DFT results

(001)Ge/Al2O3 structure, mean line of the regular Al atoms inside the amorphous Al2O3 in a stack | PBEsol on HSE06 geometries (remark: one small model of the interface; the frozen core made Al's shifts 12% off in test molecules) | standard deviation of per-atom Al 2p shifts in the initial-state approximation 0.36 eV